The (Sn_Hf–Oᵢ) defect complex in baddeleyite-type hafnium oxide (charge -1, spin 1/2, about C1 symmetry, nucleus: Sn with 7 O at 2.03 to 2.29 Å, part of the defect, 3.62 Å from the atom with the most spin) was studied in PBEsol on HSE06 geometries (remark: this charge is never the stable one; the isotropic part lacks core polarization), where its isotropic ¹¹⁹Sn hyperfine coupling a equals -2.88 MHz and its axial ¹¹⁹Sn hyperfine coupling b (A∥ = a + 2b) equals -0.58 MHz.
A Si atom (bonded to 4 Si at 2.38 to 2.48 Å; 1.4 Å from the defect's centre; 0.4 Å into the Si from the interface) at an O vacancy (charge 0; 1.0 Å into the amorphous SiO2 from the interface) in a stack of SiO2 on Si(111) was studied in PBEsol ΔSCF on HSE06 geometries (remark: atoms' shifts narrowly missed their lab check; one small model of the interface; the frozen core made Si's shifts 12% too large in test molecules), where its core-level Si 2p binding-energy shift (relative to the mean line inside the Si without the defect) equals 0.28 eV, its initial-state part of the Si 2p shift (relative to the mean line inside the Si without the defect) equals 0.19 eV and its final-state (screening) part of the Si 2p shift (relative to the mean line inside the Si without the defect) equals 0.09 eV.
Within r²SCAN with half a core hole, an O atom (neighbours Ga at 1.82 Å (which has 4 O), In at 2.06 Å (5 O), Zn at 2.11 Å (5 O)) in amorphous mixed oxide of indium, gallium and zinc in the atomic proportions 4:2:3 (defect-free, quenched sample 6, 1 eV broadening, energy scale calibrated to ZnO's measured peak) (remark: not checked against measurements; a learned potential made the glass) is found to have a peak cross-section of the O K-edge absorption (1st of 4 peaks) of 0.87 Mb, a peak cross-section of the O K-edge absorption (2nd of 4 peaks) of 0.93 Mb, a peak cross-section of the O K-edge absorption (3rd of 4 peaks) of 0.90 Mb and a peak cross-section of the O K-edge absorption (4th of 4 peaks) of 0.55 Mb.
Within harmonic transition-state theory on optB88-vdW//rev-vdW-DF2, the elementary step SiH₃CH₃* → SiH₂CH₃* + H* on NbSi₂(101̄2) (Si termination) with CH₃O pre-adsorbed at 7.8 per nm² (1.53 nm² cell) (remark: the same calculation in rev-vdW-DF2 missed its lab check on clean surfaces' barriers; the surface itself rearranges; the layer rearranges into a higher form than its reference, and a lower one may exist; the barrier may be far too high, as the top wasn't joined to the reactant; no saddle, as the path falls straight to the products) is found to have a log10 of the reaction probability per collision from the gas (300 °C, if the layer doesn't block it) of -12.9.
Within r²SCAN on r²SCAN+rVV10 geometries, a Ta atom (in C6H19N3OTa; bonded to O and 3 N, and to 2 O of the surface) of the adsorbed product of the step O-Ta(NMe2)4* + H2O → O-Ta(NMe2)3(OH)* + HNMe2 (earlier: Ta(NMe2)5 binds at O-H and loses NMe2 as HNMe2) on OH-terminated amorphous InGaZnO₄ (6.9 OH nm⁻²) (coverage 0.86 per nm²) (remark: one small patch, and a learned potential made the glass; the surface is metastable, as it has a lower form; the product may have lower forms) is found to have a Bader charge of Ta (ground state) of 2.78 e, a Bader charge of Ta (with the core hole, counting its charge) of 2.55 e and an adsorbate's gain of Bader electrons with the core hole (which overstates the charge transfer) of 0.39.
Within ωB97M-V/SMD//B3LYP-D4, the fourth intermediate in the aqueous cleavage of the Si-N bond of Si(NH2)3-NH2 (a cluster model of silicon nitride) by acid hydrolysis with H3O⁺ (4 further explicit waters, etchant at 1 mol/L, associative path; at this point: adduct) is found to have a Si-N Wiberg bond order (bond to the leaving group) of 0.45, an intrinsic atomic orbital charge on the central Si of 1.74 e, an intrinsic atomic orbital charge on the leaving N of -0.77 e and a Si-O Wiberg bond order (new bond) of 0.69.
interstitial H at the interface between SiO₂ and Si₀.₅Ge₀.₅(001) strained to the Si lattice (0.9 Å into the amorphous SiO2 from interface 2, bonded to 1 O at charge +1, bonded to 1 Si at charge -1) was studied in HSE06 (remark: one site in one model; its rebonding leaves an atom further out short of a bond; this method missed its lab check), where its isotropic Si-29 hyperfine coupling of the atom with the most spin (charge state 0) equals -242.3 MHz.
A C atom (bonded to 3 H and C; 2.3 Å above the adsorbate-free surface's top heavy atom) of intact adsorbed SiH2(NEt2)2 on clean β-Si₃N₄(0001) slab (coverage 0.67 per nm²) was studied in r²SCAN on r²SCAN+rVV10 geometries (remark: the surface is metastable, as it has a lower form; partly dissociated, with a bond stretched by over 18%; at best metastable, as a reacted form is lower), where its Bader charge of C (ground state) equals 0.01 e, its Bader charge of C (with the core hole, counting its charge) equals -1.11 e and its adsorbate's gain of Bader electrons with the core hole (which overstates the charge transfer) equals 0.11.
the reaction Al(CH3CH(CH2)CH3)(iPr-amd)* → Al(CH3CH(CH2)CH3)* + iPr-amd* on Al-terminated NiAl(100) (iPr-amd: N,N'-diisopropylacetamidinate) was studied in rev-vdW-DF2 (remark: this method missed its lab check; DFT didn't follow the whole path), where its activation barrier from the adsorbed reactant equals 0.94 eV.
Within PBEsol ΔSCF on r²SCAN+rVV10 geometries, a C atom (in C5H2F6O2; bonded to 3 F and C; one of 2 alike) of reacted hexafluoroacetylacetone (enol) (inserted into a surface Si-Si bond) on dimerized Si(100) (2×1) fully covered by OH/H pairs, one per dimer, with the OH groups in line along one side of the row (coverage 0.85 per nm²) (remark: not checked against measurements; the surface is metastable, as it has a lower form; other products may be lower; less sure, as electrons probably drifted into a level that the hole pulls down) is found to have a core-level C 1s binding-energy shift (relative to C bonded to 3 F and C in gaseous Hhfac, a mean over 2 such atoms) of -2.59 eV.
Within HISS, As vacancy close to the GaAs(110)/HfO₂ interface (5.0 Å into the GaAs from interface 1, the upper (110) face of GaAs against HfO2, at a site bonded to 4 Ga) (remark: one site in one model; the same calculation in HSE06 missed its lab check) is found to have an effective correlation energy U (charge +2) of -0.29 eV, an effective correlation energy U (charge +1) of 1.05 eV and an effective correlation energy U (charge 0) of 0.03 eV.
Within HSE06, Tiᵢ in Ga₇AlAs₈ (F4̄3m, No. 216) (an ordered alloy) (remark: a lower state may be missing; spin-orbit coupling matters here, and is left out; less sure for a partly filled d or f shell; this method missed its lab check) is found to have a transition level above valence band (+2/+1) of 0.61 eV and a transition level below conduction band (+2/+1) of 0.88 eV.
the aqueous conversion of [Hf(C5H7NO4)(OH)2(H2O)2] (pentagonal bipyramidal, singlet, ligand bound by 1 amine N and 2 carboxyl O) to [Hf(C5H8NO4)(OH)3(H2O)] (octahedral, singlet, ligand bound by 2 carboxyl O, protonated at amine N) (balanced by liquid water; ligand, in any protonation state: L-glutamate) was studied in ωB97M-V/SMD//B3LYP-D4 with 12 explicit outer waters and a learned potential's vibrations (remark: not checked against measurements; unsure by about 10 kJ/mol), where its standard Gibbs energy change at 25 °C equals 25.0 kJ/mol.
Within ωB97M-V/C-PCM//B3LYP-D4, the aqueous cleavage of the Ge-H bond of GeH2(SiH3)-H (a cluster model of SiGe) by HF with H3O⁺ (3 further explicit waters, etchant at 1 mol/L, its parts already together, direct path with no adduct) (remark: this method missed its lab check; the change with temperature is unreliable; ωB97M-V's barriers for Ge and SiGe are far above those from measured etch rates) is found to have a log10 of the Eyring rate per bond in s⁻¹ (80 °C, 1 mol/L of preassociated etchant) of -9.6.
Within rev-vdW-DF2//r²SCAN+rVV10, the reaction Cl* → Cl(g) (desorption of a radical) at a surface Ga atom on otherwise bare GaSb(110) (a neighbouring Sb bears nothing, 1.58 nm² cell) (remark: not checked against measurements) is found to have a desorption energy of 3.00 eV.
N on C's site at the C core of the Frank partial of vacancy type in SiC (P63mc) (4H polytype, Burgers vector 1/4[0001], line along ⟨11-20⟩, fault plane (0001), lowest core structure found, one defect per 12.3 Å of line) was studied in dielectric-dependent r²SCAN hybrid on r²SCAN geometries (remark: the same calculation in r2SCAN missed its lab check in Si), where its binding energy to the dislocation (positive if they attract, charge +1) equals 0.85 eV.